DFT results

r²SCAN+rVV10 run on P4/nmm LaOF(100) on Ia-3 Pr2O3(110) finished: work of interfacial separation = 2.21 J m⁻², shortest interatomic distance across the interface = 2.31 Å, interface dipole potential step ΔV = 0.19 eV
DFT (r2SCAN) run on Er3Si5/Si(110) interface, with interfacial Ti finished: interface energy E_int = 0.08 J m⁻²
r²SCAN+rVV10 with HSE06 band edges run on ThNi2(10-10) [P6/mmm] contact to Zn3P2(100) [P4_2/nmc] (remark: this method failed a lab check: a barrier's change between two metals on one substrate) finished: n-type Schottky barrier = 0.92 eV, p-type Schottky barrier = 0.25 eV
r²SCAN+rVV10 run on Sc3InN(100) [Pm-3m] on top of Hf3Si2(100) [P4/mbm] finished: work of interfacial separation = 2.92 J m⁻², shortest interatomic distance across the interface = 2.21 Å, Φ(Sc3InN) − Φ(Hf3Si2) = -0.52 eV
r²SCAN+rVV10 run on Au(111) on MoN-ended MoN(11−20) (δ-MoN structure) finished: work of separation (WoS) = 2.28 J m⁻², work of adhesion (limited to the metal's work of cohesion) = 2.28 J m⁻², Young contact angle θY = 30 °, interfacial distance = 2.42 Å
r²SCAN+rVV10 run on Cu(111) on Si3N4(0001) (β-silicon nitride structure) (remark: this method failed its lab check) finished: work of separation (WoS) = 1.67 J m⁻², work of adhesion (limited to the metal's work of cohesion) = 1.67 J m⁻², Young contact angle θY = 96 °
HSE06 + SOC run on HgxMg1−xS (x = 0.375)/Hg0.625Zn0.25Mg0.125S interface, pseudomorphic on GaAs(001) finished: CBO (Hg0.625Zn0.25Mg0.125S relative to Hg0.375Mg0.625S) = -0.588 eV, VBO (Hg0.375Mg0.625S relative to Hg0.625Zn0.25Mg0.125S) = -0.469 eV, calculated band gap of Hg0.375Mg0.625S = 2.363 eV, calculated band gap of Hg0.625Zn0.25Mg0.125S = 1.306 eV
DFT (r2SCAN) run on Ni2Si/Si(001) interface, with interfacial Cl finished: interface energy E_int = 1.13 J m⁻²
r²SCAN+rVV10 with HSE06 band edges run on Mg(0001) [P6_3/mmc] contact to Ge2Sb2Te5(0001) [P-3m1] (remark: this method failed a lab check: a barrier's change between two metals on one substrate) finished: n-type Schottky barrier = -0.12 eV, p-type Schottky barrier = 0.46 eV
r²SCAN+rVV10 with HSE06 band edges run on I-42d AgInSe2(110) on F-43m InP(110) (remark: not checked against measurements) finished: VBO (AgInSe2 relative to InP) = -0.03 eV, CBO (AgInSe2 relative to InP) = -0.53 eV
r²SCAN with HSE06 band edges run on TiNi2Ga/c-BN(001) interface (remark: this method failed its lab check) finished: n-type Schottky barrier = 2.98 eV, p-type Schottky barrier = 2.80 eV
HSE06 + SOC run on HgxZn1−xSe (x = 0.1875)/GaAs1−xPx (x = 0.375) interface, pseudomorphic on GaAs(110) (remark: this method failed a lab check: barrier for electrons) finished: CBO (GaAs0.625P0.375 relative to Hg0.1875Zn0.8125Se) = 0.375 eV